Simulation summary

C4H3N3 [Pc], at 1.5 gigapascals by PET-OMat-S+D3(BJ) (machine-learned potential) → lowest zone-center optical phonon frequency (negative if imaginary) 79.38 cm^-1
MgCdCu3Sn [P63mc] by PET-OMAD-S (machine-learned potential) → bulk elastic modulus 94 GPa